Simulation summary

## clean (010)-oriented NiSi surface (Pnma convention, b shorter than a and c), surface Ni atom (bonded to 4 Si, and to Cl and W of the adsorbate; 0.3 Å above the adsorbate-free surface's top heavy atom) beside intact adsorbed WOCl4, 0.89 nm⁻² coverage
r²SCAN on r²SCAN+rVV10 geometries results
remark: the thin slab distorts; the surface is metastable, as it has a lower form; at best metastable, as a reacted form is lower
ground-state partial charge on Ni from Bader analysis: -0.35 e
Bader charge on Ni in the core-hole state, including the charge of the hole: 0.00 e